Calculated properties

- OH⁻ attack on a Sc(OH)F(H2O)-NHSc(OH)2(H2O) cluster representing ScN with Sc–N bond rupture in aqueous medium, explicit solvation by 3 extra waters, 1 molar etchant, hydrolytic mechanism: ωB97M-V/C-PCM//B3LYP-D4 (remark: this method missed its lab check; the metal has fewer neighbors than in many solids, so may react far more easily than its film; the metal may hold too few waters; ωB97M-V's barriers on metals are below measured ones; forms with a further bridge, which can be much lower, were left out) Gibbs energy barrier at 25 °C (largest rise from the reactants or any minimum reached first) 45.5 kJ/mol, log10 of the Eyring rate per bond in s⁻¹ (25 °C, 1 mol/L of etchant) 4.8
- cleavage of the Si–O bond in Si(CH3)2(OH)-OSiH3, a molecular model of low-k organosilicate glass, by aqueous HF + H3O⁺, extra explicit H2O: 3, etchant: 1 mol/L, preassociated, pathway: direct, no adduct: ωB97M-V/C-PCM//B3LYP-D4 (remark: this method missed its lab check) Gibbs energy barrier at 25 °C (largest rise from the reactants or any minimum reached first) 80.8 kJ/mol, log10 of the Eyring rate per bond in s⁻¹ (25 °C, 1 mol/L of preassociated etchant) -1.4
- H3O⁺-mediated Si–O bond hydrolysis in Si(CH3)F2–OSiH3 (low-k SiCOH cluster model) in aqueous solution, 3 additional explicit H₂O, etchant at 1 mol L⁻¹, alternative pathway (associative) rather than the lowest found: ωB97M-V/C-PCM//B3LYP-D4 (remark: this method missed its lab check; probably too high, as the hydronium must stay beside the bond) Gibbs energy barrier at 25 °C (largest rise from the reactants or any minimum reached first) 114.6 kJ/mol
- the aqueous cleavage of the Si-Si bond of Si(OH)3-Si(SiH3)2GeH3 (a cluster model of SiGe) by F⁻, 3 further explicit waters, etchant at 1 mol/L, associative path: ωB97M-V/C-PCM//B3LYP-D4 (remark: this method missed its lab check) Gibbs energy barrier at 25 °C (largest rise from the reactants or any minimum reached first) 42.6 kJ/mol, log10 of the Eyring rate per bond in s⁻¹ (25 °C, 1 mol/L of etchant) 5.3
- the aqueous cleavage of the Si-O bond of SiF3-OSiH3 (a cluster model of SiO2) by F⁻, 2 further explicit waters, etchant at 1 mol/L, associative path: DLPNO-CCSD(T)/CBS//B3LYP-D4 plus ωB97M-V/SMD solvation (remark: this method missed its lab check) Gibbs energy barrier at 25 °C (largest rise from the reactants or any minimum reached first) 62.2 kJ/mol, log10 of the Eyring rate per bond in s⁻¹ (25 °C, 1 mol/L of etchant) 1.9
- breaking of the Si-O bond in a cluster model of SiO2, Si(OSiH3)(OH)2-OSiH3, on reaction with F⁻ in the aqueous phase, associative pathway, 2 additional explicit waters, etchant concentration 1 mol/L: ωB97M-V/C-PCM//B3LYP-D4 (remark: this method missed its lab check) Gibbs energy barrier at 25 °C (largest rise from the reactants or any minimum reached first) 44.7 kJ/mol, log10 of the Eyring rate per bond in s⁻¹ (25 °C, 1 mol/L of etchant) 5.0
- OH⁻ attack on a SiF3-NHCH3 cluster representing SiCN with Si–N bond rupture in aqueous medium, etchant conc. 1 M, 3 added explicit waters, 2nd alternate to the lowest path located, associative type: DLPNO-CCSD(T)/CBS//B3LYP-D4 plus ωB97M-V/SMD solvation (remark: this method missed its lab check; ωB97M-V's Si-N barriers are far below those from measured etch rates) Gibbs energy barrier at 25 °C (largest rise from the reactants or any minimum reached first) 44.3 kJ/mol
- the aqueous cleavage of the Zr-O bond of Zr(OH)3-OZr(OH)3 (a cluster model of ZrO2) by H3PO4, 3 further explicit waters, etchant at 1 mol/L, an alternative to the lowest path found, a path on which the metal first binds the new group: ωB97M-V/C-PCM//B3LYP-D4 (remark: this method missed its lab check; the metal has fewer neighbors than in many solids, so may react far more easily than its film; the metal may hold too few waters; ωB97M-V's barriers on metals are below measured ones; forms with a further bridge, which can be much lower, were left out) Gibbs energy barrier at 25 °C (largest rise from the reactants or any minimum reached first) 74.6 kJ/mol